(110) face of GaP with no adsorbed species, recoil ejection of P from the surface, kick along the outward normal to the P atom, which has 3 P-Ga bonds to the surface and lies 0.01 Å below the highest atom, 1.25 nm² cell at 0 K, one trajectory after a recoil of 8.15 eV by r2SCAN molecular dynamics → local magnetic moment in the atomic spheres of the P at 88.89 fs 1.17 μB